## PbF2 (Fm-3m)
HSE06 results
calculated smallest direct gap: 5.86 eV
experiment: band gap 5.0 eV (cubic)

## CoCsO2 (Fmmm)
r²SCAN+U results
calculated smallest direct gap: 1.86 eV